DFT results

Crystal	Space group	Theory	Remark	Enthalpy of mixing ΔH_mix from the Amm2 end members Cd3ZnTe4 and Hg3ZnTe4 [meV/atom]
orthorhombic cadmium mercury zinc telluride CdHg2ZnTe4	Amm2	rSCAN	doubtful: it includes the strain energy of another functional's geometry	0.528